Relaxed structures from a DFT study of the ligand transfer F* + Hhfac → hfac* + HF, which hands hfac to a top Y atom (originally bonded to 3 O and 3 F) on fluorinated bixbyite Y2O3(111), with 3.1 F per nm²

They can include metastable forms and reference structures, such as a clean host or a free molecule. Learned potentials proposed many of the starting structures, and made any amorphous part.

A slab (C5F18H2O68Y48), relaxed in r2SCAN+rVV10 with the first 43 atoms held:
141
Lattice="14.9658 0 0 -7.4829 12.9608 0 0 0 27.5" pbc="T T F"
F 4.047 0.017 6.001
F 12.923 3.493 6
F 5.474 9.456 6.006
F 0.049 6.609 6.212
F -1.782 9.61 6.212
F 1.732 9.696 6.212
O 3.622 6.319 6.573
O -3.82 6.661 6.574
O 0.197 12.935 6.573
O 10.936 0.109 6.799
O 9.258 3.16 6.781
O 2.113 3.43 6.799
O 5.593 3.358 6.781
O 7.597 6.435 6.781
O 9.4 9.412 6.8
Y -1.973 5.538 7.064
Y 3.67 8.479 7.064
Y -1.698 11.896 7.064
Y 3.773 2.04 7.223
Y 7.346 2.067 7.154
Y 11.31 2.242 7.223
Y 9.499 5.325 7.154
Y 5.602 5.561 7.154
Y 7.366 8.671 7.223
Y 0 8.637 7.348
Y 1.765 5.469 7.401
Y -3.626 8.694 7.401
Y 1.86 11.75 7.401
Y 0.272 2.369 7.498
Y -5.563 11.536 7.499
Y 5.291 12.004 7.497
O 1.866 0.789 7.745
O 13.347 1.215 7.743
O 7.237 10.947 7.746
O 5.519 0.789 8.097
O 11.52 4.381 8.097
O -0.263 4.499 8.07
O 5.409 7.783 8.095
O 3.713 10.479 8.072
O -3.451 10.934 8.072
O -1.658 7.551 8.281
O 1.77 7.746 8.28
O -0.112 10.617 8.281
O 7.607 2.293 9.313
O 5.694 5.226 9.295
O 9.163 5.391 9.299
O 11.036 1.947 9.473
O 3.654 2.421 9.459
O 7.759 8.572 9.452
O 2.033 5.155 9.613
O -4.044 8.608 9.612
O 2.005 12.156 9.631
O 0.243 2.141 9.722
O -5.75 11.668 9.711
O 5.504 12.104 9.723
Y 2.121 0.928 10.099
Y 13.088 1.356 10.105
Y 7.236 10.645 10.086
Y 5.642 1.33 10.191
Y 10.978 4.208 10.184
Y 5.819 7.399 10.181
Y 0.014 4.331 10.284
Y 7.475 4.309 10.34
Y -3.746 10.786 10.295
Y 3.736 10.796 10.299
Y 9.164 1.221 10.52
Y 3.962 4.421 10.459
Y 1.872 7.296 10.513
Y 9.325 7.299 10.454
Y -2.116 7.689 10.507
Y 0.234 10.934 10.511
O -0.235 6.488 10.882
O 1.979 9.521 10.885
O -1.754 9.91 10.871
O 4.043 0.003 10.988
O 12.939 3.484 10.987
O 5.475 9.449 10.968
O 7.241 0.065 11.203
O 11.304 6.203 11.166
O 3.922 6.683 11.168
O 5.773 3.229 11.357
O 9.268 3.399 11.402
O 7.377 6.321 11.366
O 1.653 1.065 12.312
O 7.626 10.952 12.293
O 13.116 0.905 12.385
O 0.265 4.139 12.512
O 3.418 4.25 12.55
O 9.448 7.838 12.541
O -4.043 10.648 12.512
O 3.786 11.109 12.521
O 9.61 0.919 12.672
O 1.616 7.472 12.827
O -1.853 7.814 12.835
O 0.181 10.629 12.806
Y -1.674 3.195 13.149
Y -0.224 6.271 13.121
Y 2.172 9.654 13.139
Y -1.964 10.021 13.111
Y 5.632 9.802 13.18
Y -3.878 12.89 13.196
Y 7.472 12.923 13.24
Y 3.621 6.413 13.398
Y -3.769 6.593 13.391
Y 0.092 12.88 13.415
Y 5.405 3.327 13.506
Y 7.611 6.564 13.519
Y 9.176 9.707 13.546
Y 1.953 3.077 13.593
Y 9.231 3.071 13.556
Y 11.33 0.03 13.652
O 7.279 2.184 13.816
O -2.094 5.199 13.787
O 4.004 8.537 13.806
O -1.938 12.155 13.816
O 9.36 5.27 13.871
O 5.678 5.492 13.871
O 3.784 1.956 14.051
O 7.291 8.658 14.051
F -0.027 2.006 14.231
O 11.347 2.483 14.327
F 5.833 11.755 14.344
F -5.71 11.974 14.375
F 1.876 5.241 14.52
F 1.975 11.803 14.473
F -3.947 8.678 14.554
O 11.908 0.764 15.721
C 11.68 2.108 15.677
F 9.316 1.859 15.915
H -2.211 4.014 16.134
C 12.835 2.937 16.184
H 13.287 0.645 16.433
F 1.292 2.863 16.352
C 10.424 2.429 16.519
F 10.154 3.747 16.565
C -1.018 2.352 16.66
O 14.158 1.048 16.777
F -0.021 4.481 16.96
C 0.178 3.167 17.098
F 10.481 1.964 17.753
F 0.509 2.921 18.365

A slab (C5F18H2O68Y48), relaxed in r2SCAN+rVV10 with the first 43 atoms held:
141
Lattice="14.9658 0 0 -7.4829 12.9608 0 0 0 27.5" pbc="T T F"
F 4.047 0.017 6.001
F 12.923 3.493 6
F 5.474 9.456 6.006
F 0.049 6.609 6.212
F -1.782 9.61 6.212
F 1.732 9.696 6.212
O 3.622 6.319 6.573
O -3.82 6.661 6.574
O 0.197 12.935 6.573
O 10.936 0.109 6.799
O 9.258 3.16 6.781
O 2.113 3.43 6.799
O 5.593 3.358 6.781
O 7.597 6.435 6.781
O 9.4 9.412 6.8
Y -1.973 5.538 7.064
Y 3.67 8.479 7.064
Y -1.698 11.896 7.064
Y 3.773 2.04 7.223
Y 7.346 2.067 7.154
Y 11.31 2.242 7.223
Y 9.499 5.325 7.154
Y 5.602 5.561 7.154
Y 7.366 8.671 7.223
Y 0 8.637 7.348
Y 1.765 5.469 7.401
Y -3.626 8.694 7.401
Y 1.86 11.75 7.401
Y 0.272 2.369 7.498
Y -5.563 11.536 7.499
Y 5.291 12.004 7.497
O 1.866 0.789 7.745
O 13.347 1.215 7.743
O 7.237 10.947 7.746
O 5.519 0.789 8.097
O 11.52 4.381 8.097
O -0.263 4.499 8.07
O 5.409 7.783 8.095
O 3.713 10.479 8.072
O -3.451 10.934 8.072
O -1.658 7.551 8.281
O 1.77 7.746 8.28
O -0.112 10.617 8.281
O 7.583 2.323 9.297
O 5.713 5.237 9.301
O 9.176 5.438 9.315
O 11.039 1.949 9.458
O 3.655 2.427 9.457
O 7.764 8.584 9.476
O 2.051 5.146 9.608
O -4.046 8.617 9.632
O 1.995 12.147 9.61
O 0.248 2.137 9.712
O -5.756 11.672 9.723
O 5.501 12.098 9.719
Y 2.121 0.936 10.093
Y 13.096 1.365 10.094
Y 7.243 10.655 10.101
Y 5.639 1.337 10.186
Y 10.988 4.217 10.193
Y 5.838 7.399 10.187
Y 0.012 4.316 10.292
Y -3.741 10.792 10.301
Y 3.715 10.807 10.274
Y 7.494 4.324 10.355
Y 9.145 1.228 10.455
Y 3.981 4.422 10.456
Y 1.885 7.276 10.499
Y 9.329 7.321 10.529
Y -2.091 7.694 10.507
Y 0.224 10.938 10.513
O -0.21 6.473 10.861
O 1.974 9.509 10.875
O -1.755 9.922 10.886
O 4.032 0.015 10.985
O 12.936 3.484 10.993
O 5.466 9.467 10.972
O 7.212 0.056 11.167
O 11.306 6.235 11.189
O 3.943 6.684 11.165
O 5.792 3.227 11.369
O 9.279 3.381 11.364
O 7.394 6.335 11.403
O 13.196 0.865 12.321
O 1.645 1.097 12.315
O 7.603 10.924 12.382
O 9.563 0.845 12.546
O 0.279 4.113 12.503
O 3.44 4.259 12.545
O -4.062 10.674 12.522
O 3.747 11.132 12.502
O 9.398 7.872 12.682
O 1.652 7.446 12.824
O -1.766 7.793 12.778
O 0.216 10.635 12.839
Y -0.193 6.237 13.108
Y 2.158 9.615 13.107
Y 5.537 9.929 13.124
Y -1.96 10.01 13.136
Y -1.749 3.157 13.198
Y -3.851 12.914 13.196
Y -7.474 12.957 13.252
Y 3.665 6.404 13.387
Y -3.687 6.591 13.398
Y 0.109 12.902 13.398
Y 9.374 3.032 13.527
Y 1.961 3.086 13.546
Y 5.462 3.307 13.521
Y 11.308 0.159 13.557
Y 7.69 6.468 13.595
Y 9.265 9.774 13.664
O -2.05 5.199 13.822
O 9.485 5.23 13.763
O 4.03 8.56 13.795
O -1.926 12.159 13.786
O 7.357 2.175 13.86
O 5.709 5.474 13.852
O 3.805 1.971 14.052
O 11.375 2.297 14.058
O 7.154 8.701 14.189
F -0.052 2.018 14.392
F -3.605 8.771 14.393
F 5.731 11.9 14.389
F -5.683 12.06 14.389
F 1.908 5.209 14.54
F 2.025 12.034 14.565
H 7.144 8.575 15.148
O 8.04 6.631 15.938
O 9.204 9.26 15.953
F 8.558 4.049 16.27
C 9.108 6.378 16.528
F -3.58 10.634 16.465
C -4.888 8.641 16.601
F 10.613 4.521 16.768
C 10.118 7.276 16.902
C 9.343 4.906 16.952
F -2.55 8.852 17.143
C -3.73 9.5 17.158
H 10.965 6.897 17.456
F 9.053 4.752 18.255
F -3.988 9.834 18.435

A slab (C5F18H2O68Y48), relaxed in r2SCAN+rVV10 with the first 43 atoms held:
141
Lattice="14.9658 0 0 -7.4829 12.9608 0 0 0 27.5" pbc="T T F"
F 4.047 0.017 6.001
F 12.923 3.493 6
F 5.474 9.456 6.006
F 0.049 6.609 6.212
F -1.782 9.61 6.212
F 1.732 9.696 6.212
O 3.622 6.319 6.573
O -3.82 6.661 6.574
O 0.197 12.935 6.573
O 10.936 0.109 6.799
O 9.258 3.16 6.781
O 2.113 3.43 6.799
O 5.593 3.358 6.781
O 7.597 6.435 6.781
O 9.4 9.412 6.8
Y -1.973 5.538 7.064
Y 3.67 8.479 7.064
Y -1.698 11.896 7.064
Y 3.773 2.04 7.223
Y 7.346 2.067 7.154
Y 11.31 2.242 7.223
Y 9.499 5.325 7.154
Y 5.602 5.561 7.154
Y 7.366 8.671 7.223
Y 0 8.637 7.348
Y 1.765 5.469 7.401
Y -3.626 8.694 7.401
Y 1.86 11.75 7.401
Y 0.272 2.369 7.498
Y -5.563 11.536 7.499
Y 5.291 12.004 7.497
O 1.866 0.789 7.745
O 13.347 1.215 7.743
O 7.237 10.947 7.746
O 5.519 0.789 8.097
O 11.52 4.381 8.097
O -0.263 4.499 8.07
O 5.409 7.783 8.095
O 3.713 10.479 8.072
O -3.451 10.934 8.072
O -1.658 7.551 8.281
O 1.77 7.746 8.28
O -0.112 10.617 8.281
O 7.582 2.319 9.299
O 5.704 5.235 9.301
O 9.17 5.416 9.304
O 11.041 1.944 9.462
O 3.652 2.427 9.461
O 7.762 8.585 9.467
O 2.043 5.15 9.615
O -4.041 8.614 9.62
O 1.995 12.146 9.615
O 0.249 2.141 9.716
O -5.751 11.671 9.718
O 5.5 12.1 9.719
Y 2.116 0.933 10.096
Y 13.1 1.36 10.102
Y 7.239 10.662 10.102
Y 5.636 1.339 10.185
Y 10.991 4.208 10.188
Y 5.83 7.406 10.183
Y 0.007 4.32 10.296
Y 7.487 4.32 10.348
Y -3.74 10.792 10.296
Y 3.725 10.803 10.292
Y 9.145 1.222 10.456
Y 3.975 4.425 10.459
Y 1.878 7.28 10.508
Y 9.332 7.31 10.479
Y -2.107 7.693 10.509
Y 0.229 10.936 10.515
O -0.23 6.484 10.875
O 1.974 9.507 10.881
O -1.751 9.915 10.887
O 4.032 0.014 10.983
O 12.94 3.479 10.994
O 5.476 9.461 10.978
O 7.205 0.055 11.173
O 11.308 6.213 11.18
O 3.937 6.689 11.175
O 5.793 3.228 11.374
O 9.276 3.393 11.367
O 7.387 6.334 11.386
O 13.202 0.871 12.341
O 1.644 1.098 12.328
O 7.617 10.979 12.351
O 9.551 0.845 12.547
O 0.28 4.134 12.512
O -4.048 10.659 12.509
O 3.747 11.123 12.508
O 3.447 4.262 12.551
O 9.444 7.849 12.59
O 1.636 7.444 12.836
O -1.827 7.809 12.82
O 0.208 10.634 12.843
Y -0.225 6.25 13.109
Y 2.171 9.627 13.114
Y -1.97 10.017 13.13
Y -1.754 3.159 13.202
Y 5.602 9.846 13.162
Y -3.85 12.911 13.187
Y 0.01 0.005 13.285
Y 3.649 6.406 13.402
Y -3.737 6.591 13.4
Y 0.105 12.903 13.402
Y 1.963 3.091 13.549
Y 9.36 3.059 13.517
Y 5.463 3.32 13.525
Y 7.644 6.561 13.54
Y 11.299 0.153 13.555
Y 9.206 9.728 13.582
O -2.077 5.202 13.819
O 4.014 8.55 13.833
O -1.932 12.154 13.814
O 7.358 2.183 13.886
O 9.401 5.263 13.864
O 5.708 5.49 13.892
O 11.355 2.314 14.038
O 3.812 1.971 14.051
O 7.253 8.685 14.085
F 5.704 11.842 14.344
F -0.05 2.046 14.397
F -5.639 12.026 14.38
F -3.826 8.736 14.513
F 1.94 5.194 14.573
F 2.006 12.037 14.569
F 8.677 7.365 16.043
O 8.671 10.051 16.165
H 8.446 11.059 16.235
F 12.528 0.469 16.432
C 7.55 9.431 16.483
O 7.444 12.182 16.486
F 6.582 7.273 16.61
C 7.712 7.953 16.782
C 6.403 10.098 16.82
C 6.431 11.513 16.76
F 4.048 11.551 16.837
H 5.509 9.555 17.082
C 5.142 12.277 17.111
F 8.087 7.823 18.066
F 5.132 12.568 18.418

A slab (C5F17HO68Y48), relaxed in r2SCAN+rVV10 with the first 43 atoms held:
139
Lattice="14.9658 0 0 -7.4829 12.9608 0 0 0 27.5" pbc="T T F"
F 4.047 0.017 6.001
F 12.923 3.493 6
F 5.474 9.456 6.006
F 0.049 6.609 6.212
F -1.782 9.61 6.212
F 1.732 9.696 6.212
O 3.622 6.319 6.573
O -3.82 6.661 6.574
O 0.197 12.935 6.573
O 10.936 0.109 6.799
O 9.258 3.16 6.781
O 2.113 3.43 6.799
O 5.593 3.358 6.781
O 7.597 6.435 6.781
O 9.4 9.412 6.8
Y -1.973 5.538 7.064
Y 3.67 8.479 7.064
Y -1.698 11.896 7.064
Y 3.773 2.04 7.223
Y 7.346 2.067 7.154
Y 11.31 2.242 7.223
Y 9.499 5.325 7.154
Y 5.602 5.561 7.154
Y 7.366 8.671 7.223
Y 0 8.637 7.348
Y 1.765 5.469 7.401
Y -3.626 8.694 7.401
Y 1.86 11.75 7.401
Y 0.272 2.369 7.498
Y -5.563 11.536 7.499
Y 5.291 12.004 7.497
O 1.866 0.789 7.745
O 13.347 1.215 7.743
O 7.237 10.947 7.746
O 5.519 0.789 8.097
O 11.52 4.381 8.097
O -0.263 4.499 8.07
O 5.409 7.783 8.095
O 3.713 10.479 8.072
O -3.451 10.934 8.072
O -1.658 7.551 8.281
O 1.77 7.746 8.28
O -0.112 10.617 8.281
O 7.598 2.3 9.306
O 5.705 5.231 9.297
O 9.169 5.397 9.303
O 11.035 1.94 9.475
O 3.652 2.426 9.456
O 7.758 8.581 9.462
O 2.044 5.15 9.609
O -4.041 8.614 9.616
O 1.996 12.151 9.627
O 0.253 2.144 9.714
O -5.75 11.67 9.714
O 5.498 12.105 9.72
Y 2.118 0.932 10.09
Y 13.103 1.365 10.095
Y 7.234 10.657 10.094
Y 5.628 1.341 10.179
Y 10.989 4.199 10.191
Y 5.824 7.411 10.186
Y 0.011 4.326 10.291
Y 7.483 4.312 10.342
Y -3.741 10.791 10.296
Y 3.731 10.814 10.315
Y 9.151 1.213 10.504
Y 3.975 4.425 10.454
Y 1.88 7.274 10.499
Y 9.33 7.301 10.46
Y -2.116 7.694 10.508
Y 0.238 10.937 10.511
O -0.238 6.494 10.871
O 1.978 9.502 10.869
O -1.745 9.92 10.885
O 4.029 0.012 10.985
O -2.013 3.489 10.975
O 5.469 9.468 10.99
O 7.194 0.066 11.17
O 11.309 6.205 11.175
O 3.936 6.68 11.167
O 5.791 3.224 11.372
O 9.267 3.378 11.383
O 7.382 6.326 11.373
O 13.208 0.882 12.334
O 1.654 1.099 12.318
O 7.63 10.975 12.31
O 0.29 4.157 12.509
O 3.447 4.251 12.543
O -4.041 10.65 12.511
O 9.526 0.778 12.64
O 9.449 7.842 12.551
O 3.733 11.143 12.561
O 1.639 7.423 12.818
O -1.847 7.829 12.83
O 0.222 10.672 12.83
Y -0.237 6.269 13.105
Y 2.169 9.583 13.099
Y -1.954 10.033 13.119
Y -1.738 3.188 13.182
Y 5.617 9.848 13.197
Y -3.888 12.901 13.189
Y -7.468 12.952 13.252
Y 3.65 6.395 13.401
Y -3.756 6.596 13.403
Y 0.03 12.935 13.369
Y 1.96 3.092 13.549
Y 9.337 3.079 13.53
Y 5.441 3.32 13.523
Y 7.623 6.574 13.524
Y 9.176 9.713 13.542
Y 11.384 0.204 13.594
O -2.074 5.223 13.815
O 4.018 8.536 13.807
O -1.967 12.164 13.804
O 7.328 2.185 13.896
O 11.348 2.401 13.925
O 9.38 5.284 13.896
O 5.699 5.486 13.89
O 3.798 1.962 14.056
O 7.281 8.677 14.052
F -0.043 2.037 14.383
F 5.826 11.835 14.357
F -5.694 11.985 14.398
F 1.975 5.179 14.588
F -3.939 8.692 14.562
O 2.007 11.897 14.875
F 1.141 9.32 15.497
O 11.692 0.34 15.949
F -0.312 10.869 15.965
C 1.987 11.457 16.073
C 0.897 10.408 16.316
C 3.871 12.712 16.978
C 2.813 11.781 17.123
F 0.827 9.941 17.552
F 12.922 1.126 18.123
H 2.651 11.321 18.086
C 12.204 0.017 18.24
F 5.562 11.945 18.434
F 11.434 0.123 19.337

A slab (C5F18H2O68Y48), relaxed in r2SCAN+rVV10 with the first 43 atoms held:
141
Lattice="14.9658 0 0 -7.4829 12.9608 0 0 0 27.5" pbc="T T F"
F 4.047 0.017 6.001
F 12.923 3.493 6
F 5.474 9.456 6.006
F 0.049 6.609 6.212
F -1.782 9.61 6.212
F 1.732 9.696 6.212
O 3.622 6.319 6.573
O -3.82 6.661 6.574
O 0.197 12.935 6.573
O 10.936 0.109 6.799
O 9.258 3.16 6.781
O 2.113 3.43 6.799
O 5.593 3.358 6.781
O 7.597 6.435 6.781
O 9.4 9.412 6.8
Y -1.973 5.538 7.064
Y 3.67 8.479 7.064
Y -1.698 11.896 7.064
Y 3.773 2.04 7.223
Y 7.346 2.067 7.154
Y 11.31 2.242 7.223
Y 9.499 5.325 7.154
Y 5.602 5.561 7.154
Y 7.366 8.671 7.223
Y 0 8.637 7.348
Y 1.765 5.469 7.401
Y -3.626 8.694 7.401
Y 1.86 11.75 7.401
Y 0.272 2.369 7.498
Y -5.563 11.536 7.499
Y 5.291 12.004 7.497
O 1.866 0.789 7.745
O 13.347 1.215 7.743
O 7.237 10.947 7.746
O 5.519 0.789 8.097
O 11.52 4.381 8.097
O -0.263 4.499 8.07
O 5.409 7.783 8.095
O 3.713 10.479 8.072
O -3.451 10.934 8.072
O -1.658 7.551 8.281
O 1.77 7.746 8.28
O -0.112 10.617 8.281
O 7.594 2.308 9.307
O 5.717 5.239 9.303
O 9.177 5.425 9.314
O 11.028 1.942 9.472
O 3.654 2.424 9.462
O 7.77 8.581 9.482
O 2.061 5.147 9.602
O -4.041 8.606 9.627
O 1.985 12.16 9.619
O 0.251 2.135 9.709
O -5.753 11.662 9.718
O 5.486 12.112 9.712
Y 2.119 0.928 10.091
Y 13.096 1.371 10.086
Y 7.216 10.665 10.074
Y 5.623 1.342 10.182
Y 10.987 4.197 10.186
Y 5.843 7.415 10.191
Y 0.021 4.322 10.284
Y 7.492 4.32 10.345
Y -3.745 10.776 10.315
Y 3.711 10.822 10.302
Y 9.143 1.216 10.505
Y 3.985 4.428 10.459
Y 1.892 7.276 10.491
Y 9.352 7.31 10.523
Y -2.097 7.684 10.506
Y 0.225 10.941 10.507
O -0.21 6.479 10.851
O 1.962 9.507 10.858
O -1.749 9.919 10.883
O -2.012 3.496 10.965
O 5.444 9.475 10.962
O -3.458 12.957 10.996
O 7.189 0.071 11.17
O 11.313 6.191 11.186
O 3.954 6.682 11.171
O 5.797 3.229 11.374
O 9.267 3.379 11.382
O 7.416 6.338 11.399
O 13.18 0.9 12.322
O 1.647 1.117 12.307
O 7.57 11.024 12.282
O 0.3 4.135 12.489
O 3.701 11.158 12.541
O 9.512 0.786 12.644
O 3.456 4.261 12.552
O -4.048 10.602 12.564
O 9.544 7.877 12.67
O 1.653 7.429 12.798
O -1.798 7.792 12.761
O 0.214 10.676 12.825
Y -0.193 6.25 13.098
Y 2.147 9.591 13.094
Y -1.932 10.001 13.134
Y -0.011 0.036 13.238
Y -1.736 3.182 13.171
Y 5.555 9.87 13.164
Y -3.889 12.887 13.201
Y 3.66 6.411 13.399
Y -3.692 6.536 13.4
Y 0.017 12.935 13.369
Y 1.965 3.091 13.542
Y 9.334 3.074 13.53
Y 5.443 3.323 13.525
Y 7.642 6.57 13.549
Y 9.027 9.804 13.508
Y 11.367 0.209 13.596
O -2.022 5.205 13.835
O 3.985 8.555 13.816
O -1.97 12.148 13.8
O 7.322 2.184 13.901
O 11.346 2.407 13.923
O 9.414 5.271 13.895
O 5.712 5.489 13.898
O 7.194 8.664 13.935
O 3.801 1.957 14.048
F 5.805 11.852 14.34
F -0.051 2.051 14.381
F -5.743 12.049 14.355
F 1.926 5.209 14.55
F -3.223 8.551 14.807
O 2.01 11.865 14.862
H -4.192 9.025 15.36
F 1.124 9.306 15.486
F -5.14 9.449 15.62
O 11.661 0.346 15.951
F -0.324 10.856 15.963
C 1.973 11.442 16.068
C 0.885 10.391 16.31
C 3.829 12.731 16.983
C 2.776 11.792 17.126
F 0.819 9.921 17.544
F 13.041 1 18.061
H 2.607 11.342 18.092
C 12.101 0.09 18.272
F 5.201 11.934 18.743
F 11.271 0.547 19.229

A slab (C5F18H2O68Y48), relaxed in r2SCAN+rVV10 with the first 43 atoms held:
141
Lattice="14.9658 0 0 -7.4829 12.9608 0 0 0 27.5" pbc="T T F"
F 4.047 0.017 6.001
F 12.923 3.493 6
F 5.474 9.456 6.006
F 0.049 6.609 6.212
F -1.782 9.61 6.212
F 1.732 9.696 6.212
O 3.622 6.319 6.573
O -3.82 6.661 6.574
O 0.197 12.935 6.573
O 10.936 0.109 6.799
O 9.258 3.16 6.781
O 2.113 3.43 6.799
O 5.593 3.358 6.781
O 7.597 6.435 6.781
O 9.4 9.412 6.8
Y -1.973 5.538 7.064
Y 3.67 8.479 7.064
Y -1.698 11.896 7.064
Y 3.773 2.04 7.223
Y 7.346 2.067 7.154
Y 11.31 2.242 7.223
Y 9.499 5.325 7.154
Y 5.602 5.561 7.154
Y 7.366 8.671 7.223
Y 0 8.637 7.348
Y 1.765 5.469 7.401
Y -3.626 8.694 7.401
Y 1.86 11.75 7.401
Y 0.272 2.369 7.498
Y -5.563 11.536 7.499
Y 5.291 12.004 7.497
O 1.866 0.789 7.745
O 13.347 1.215 7.743
O 7.237 10.947 7.746
O 5.519 0.789 8.097
O 11.52 4.381 8.097
O -0.263 4.499 8.07
O 5.409 7.783 8.095
O 3.713 10.479 8.072
O -3.451 10.934 8.072
O -1.658 7.551 8.281
O 1.77 7.746 8.28
O -0.112 10.617 8.281
O 7.601 2.296 9.306
O 5.708 5.232 9.297
O 9.172 5.398 9.304
O 11.031 1.937 9.473
O 3.655 2.431 9.454
O 7.764 8.582 9.468
O 2.05 5.151 9.607
O -4.043 8.613 9.62
O 1.99 12.149 9.629
O 0.252 2.143 9.71
O -5.754 11.675 9.713
O 5.502 12.104 9.721
Y 2.119 0.938 10.081
Y 13.1 1.367 10.087
Y 7.238 10.658 10.102
Y 5.63 1.346 10.174
Y 10.988 4.194 10.19
Y 5.832 7.413 10.188
Y 0.013 4.328 10.288
Y 7.485 4.308 10.337
Y -3.753 10.789 10.305
Y 3.728 10.814 10.314
Y 9.149 1.206 10.509
Y 3.977 4.43 10.456
Y 1.885 7.28 10.499
Y 9.336 7.295 10.467
Y -2.106 7.691 10.51
Y 0.224 10.932 10.519
O -0.223 6.491 10.864
O 1.971 9.509 10.871
O -1.768 9.924 10.902
O 4.033 0.015 10.973
O -2.014 3.489 10.97
O 5.476 9.473 10.991
O 7.188 0.065 11.172
O 11.316 6.199 11.172
O 3.944 6.687 11.168
O 5.792 3.227 11.371
O 9.267 3.371 11.384
O 7.389 6.317 11.369
O 13.197 0.885 12.322
O 1.655 1.113 12.302
O 7.659 10.981 12.341
O 0.292 4.148 12.498
O 3.445 4.262 12.546
O -4.087 10.686 12.537
O 9.468 7.816 12.571
O 3.737 11.146 12.55
O 9.518 0.765 12.65
O 1.648 7.432 12.812
O -1.816 7.811 12.805
O 0.203 10.667 12.837
Y -0.213 6.263 13.106
Y 2.163 9.599 13.108
Y -1.993 10.013 13.143
Y 0.001 0.016 13.222
Y -1.74 3.189 13.177
Y 5.616 9.847 13.197
Y -3.873 12.93 13.167
Y 3.651 6.409 13.4
Y -3.728 6.576 13.399
Y 0.015 12.924 13.364
Y 1.957 3.099 13.546
Y 9.337 3.068 13.532
Y 5.443 3.325 13.523
Y 7.625 6.542 13.521
Y 11.381 0.193 13.599
Y 9.174 9.659 13.57
O -2.051 5.217 13.826
O 4.01 8.549 13.815
O -1.98 12.158 13.807
O 7.322 2.179 13.895
O 11.349 2.393 13.921
O 9.397 5.266 13.897
O 5.695 5.483 13.895
O 7.254 8.633 13.996
O 3.8 1.977 14.054
F -0.05 2.042 14.374
F 5.834 11.846 14.353
F -3.795 8.7 14.475
F -5.691 12.236 14.524
F 1.936 5.2 14.566
O 2.056 11.809 14.858
F 1.139 9.29 15.514
H -5.718 11.242 15.638
F -5.768 10.32 15.919
O 11.659 0.352 15.955
F -0.309 10.846 15.969
C 1.986 11.432 16.077
C 0.9 10.381 16.325
C 3.793 12.783 16.999
C 2.748 11.836 17.147
F 0.826 9.925 17.564
F 13.066 0.976 18.062
H 2.553 11.422 18.125
C 11.989 0.242 18.304
F 4.877 12.123 19.014
F 11.147 0.96 19.07

A slab (C5F17HO68Y48), relaxed in r2SCAN+rVV10 with the first 43 atoms held:
139
Lattice="14.9658 0 0 -7.4829 12.9608 0 0 0 27.5" pbc="T T F"
F 4.047 0.017 6.001
F 12.923 3.493 6
F 5.474 9.456 6.006
F 0.049 6.609 6.212
F -1.782 9.61 6.212
F 1.732 9.696 6.212
O 3.622 6.319 6.573
O -3.82 6.661 6.574
O 0.197 12.935 6.573
O 10.936 0.109 6.799
O 9.258 3.16 6.781
O 2.113 3.43 6.799
O 5.593 3.358 6.781
O 7.597 6.435 6.781
O 9.4 9.412 6.8
Y -1.973 5.538 7.064
Y 3.67 8.479 7.064
Y -1.698 11.896 7.064
Y 3.773 2.04 7.223
Y 7.346 2.067 7.154
Y 11.31 2.242 7.223
Y 9.499 5.325 7.154
Y 5.602 5.561 7.154
Y 7.366 8.671 7.223
Y 0 8.637 7.348
Y 1.765 5.469 7.401
Y -3.626 8.694 7.401
Y 1.86 11.75 7.401
Y 0.272 2.369 7.498
Y -5.563 11.536 7.499
Y 5.291 12.004 7.497
O 1.866 0.789 7.745
O 13.347 1.215 7.743
O 7.237 10.947 7.746
O 5.519 0.789 8.097
O 11.52 4.381 8.097
O -0.263 4.499 8.07
O 5.409 7.783 8.095
O 3.713 10.479 8.072
O -3.451 10.934 8.072
O -1.658 7.551 8.281
O 1.77 7.746 8.28
O -0.112 10.617 8.281
O 7.597 2.301 9.306
O 5.704 5.231 9.297
O 9.169 5.397 9.303
O 11.035 1.939 9.476
O 3.651 2.427 9.457
O 7.758 8.581 9.462
O 2.044 5.151 9.61
O -4.041 8.614 9.616
O 1.996 12.152 9.626
O 0.253 2.143 9.714
O -5.749 11.67 9.714
O 5.498 12.105 9.72
Y 2.117 0.932 10.091
Y 13.104 1.365 10.095
Y 7.234 10.657 10.095
Y 5.627 1.342 10.179
Y 10.989 4.198 10.191
Y 5.825 7.411 10.186
Y 0.01 4.327 10.291
Y 7.483 4.312 10.342
Y -3.741 10.791 10.297
Y 3.731 10.813 10.313
Y 9.15 1.213 10.503
Y 3.975 4.426 10.455
Y 1.879 7.276 10.5
Y 9.33 7.301 10.46
Y -2.115 7.693 10.509
Y 0.238 10.938 10.511
O -0.237 6.493 10.873
O 1.977 9.503 10.869
O -1.744 9.92 10.885
O 4.029 0.012 10.986
O -2.013 3.488 10.975
O 5.469 9.467 10.989
O 7.193 0.067 11.169
O 11.309 6.204 11.175
O 3.936 6.682 11.168
O 5.791 3.225 11.373
O 9.267 3.378 11.383
O 7.382 6.326 11.372
O 13.209 0.881 12.335
O 1.653 1.098 12.32
O 7.629 10.976 12.31
O 0.29 4.155 12.508
O 3.446 4.253 12.544
O -4.04 10.649 12.511
O 9.524 0.777 12.64
O 9.451 7.841 12.55
O 3.736 11.142 12.558
O 1.639 7.426 12.819
O -1.847 7.829 12.832
O 0.222 10.675 12.83
Y -0.234 6.268 13.107
Y 2.17 9.587 13.101
Y -1.953 10.033 13.118
Y -1.738 3.187 13.182
Y 5.619 9.847 13.195
Y -3.887 12.9 13.19
Y -7.467 12.95 13.257
Y 3.649 6.398 13.401
Y -3.754 6.594 13.403
Y 0.028 12.936 13.367
Y 1.959 3.092 13.549
Y 9.337 3.079 13.529
Y 5.44 3.322 13.523
Y 7.624 6.573 13.524
Y 9.178 9.712 13.543
Y 11.384 0.203 13.589
O -2.072 5.222 13.816
O 4.017 8.538 13.809
O -1.968 12.164 13.803
O 7.326 2.186 13.895
O 11.347 2.401 13.924
O 9.38 5.283 13.895
O 5.698 5.487 13.89
O 3.797 1.963 14.056
O 7.282 8.676 14.051
F -0.043 2.039 14.384
F 5.828 11.828 14.357
F -5.691 11.983 14.398
F 1.964 5.182 14.583
F -3.942 8.695 14.565
O 2.022 11.884 14.871
F 1.123 9.324 15.498
O 11.704 0.331 15.937
F -0.304 10.893 15.978
C 2.002 11.448 16.071
C 0.901 10.412 16.32
C 3.904 12.686 16.961
C 2.84 11.762 17.115
F 0.833 9.945 17.556
F 13.286 0.755 17.954
H 2.69 11.292 18.075
C 12.228 0.003 18.227
F 5.172 11.812 18.774
F 11.48 0.636 19.15
